First-principles data

| Formula | Symmetry | System | Method | Remark | Result |
|---|---|---|---|---|---|
| a-SiO2 with an OH site density of 4.1 sites/nm² | - | reaction Mo(CO)6 → Mo(CO)5* + CO at a full inhibitor layer of pivalic acid (bound by tBuCOOH + OH* → C5H9O2* + H2O; 2.8 per nm²), less one molecule per cell,, 1.45 nm² cell | rev-vdW-DF2//r2SCAN+rVV10 | not checked against measurements; one patch of a glass that a learned potential made; the slab has a lower form | transition-state energy (relative to the separated reactants) 0.85 eV; activation barrier (from the adsorbed state) 1.42 eV; shift of the transition-state energy by the inhibitor (inhibited less uninhibited surface, each at its best site) 0.33 eV; reaction energy (from the separated reactants to the adsorbed products) 0.47 eV; reaction energy (from the separated reactants to the separated products) 0.70 eV |
| Ru | P63/mmc | under a constant hydrostatic pressure of 8 GPa, in tension along [2-1-10], other stresses relaxed, stress and strain counted from the hydrostatic state | r²SCAN | - | distance between the Ru-Ru neighbours that the load stretches most (at 0% tensile strain) 2.683 Å; distance between the Ru-Ru neighbours that the load stretches most (at 1% tensile strain) 2.710 Å; distance between the Ru-Ru neighbours that the load stretches most (at 2.5% tensile strain) 2.750 Å; distance between the Ru-Ru neighbours that the load stretches most (at 5% tensile strain) 2.817 Å; distance between the Ru-Ru neighbours that the load stretches most (at 7.5% tensile strain) 2.884 Å; distance between the Ru-Ru neighbours that the load stretches most (at 10% tensile strain) 2.951 Å |
| ZrO2 (polar orthorhombic, No. 29) doped with In and Ta on 3.12% and 3.12% of the cation sites respectively | - | stress-free, one quasi-random Zr30InTaO64 cell, single domain, axis 1 the long one and 3 along the polarization as counted from fluorite | HSE | not checked against measurements | piezoelectric constant d33 -1.7 pm/V; piezoelectric constant d31 -5.4 pm/V; piezoelectric constant d32 -2.3 pm/V; piezoelectric constant d15 -4.4 pm/V; piezoelectric constant d24 7.1 pm/V; piezoelectric constant d33,f of a clamped film (along c) -3.71 pm/V |
| H loss from adsorbed MoO(NH2)Cl to give MoO(NH)Cl* and H* on β-Mo2N(001) with Mo/N termination | - | - | optB88-vdW//rev-vdW-DF2 | this method puts whole depositions too far uphill | reaction energy (each species adsorbed separately) 0.22 eV |
| near-interface O vacancy in interface model 2 of SiO2 on Si(001) | - | 0.3 Å into the amorphous SiO2 from interface 1, total charge 0, reaction: Si-Si + H2O → Si-OH + H-Si | r²SCAN | one path at one site in one model; the bonds that change differ from those named; only H's modes are counted, with one too many at the saddle; not checked against measurements | zero-point correction to the forward barrier (with hydrogen) -0.024 eV; zero-point correction to the forward barrier (with deuterium) -0.017 eV; zero-point correction to the reverse barrier (with hydrogen) 0.079 eV; zero-point correction to the reverse barrier (with deuterium) 0.056 eV; zero-point correction to the reaction energy (with hydrogen) -0.103 eV; zero-point correction to the reaction energy (with deuterium) -0.073 eV |
| bare W(110) | - | reaction Hf(OiPr)4 → C12H27HfO4* + H* (by C-H scission; Hf(OiPr)4 = tetraisopropoxohafnium) at a full inhibitor layer of bis(dimethylamino)dimethylsilane (bound by SiMe2(NMe2)2 → SiC4H12N* + C2H6N*; 1.3 per nm²), 1.48 nm² cell | optB88-vdW//r2SCAN+rVV10 | not checked against measurements; the inhibitors move aside, over an unknown barrier | reaction energy (from the separated reactants to the adsorbed products) -0.61 eV |
| a regular Ge-Ge bond near the interface of GeO2 on Ge(001) | - | 1.1 Å into the Ge from interface 1, at a site bonded to 3 Ge + 1 O | HISS | one site in one model; shallow levels aren't counted | stable charge across the gap of Ge 0.00 e |
| bcc W(110) / 4 atomic planes of bcc Ta(110) / fcc Cu(111) junction | - | listed from the bottom up, matched at 7:7:9 surface cells, strained by up to 3.8%, each crystal's close-packed rows turned from the last one's by 0° then 6° | RPBE | the same calculation in r2SCAN missed its lab check; an idealized interface | work of adhesion (between the lower W and the Ta) 5.64 J/m²; work of adhesion (between the Ta and the upper Cu) 2.90 J/m² |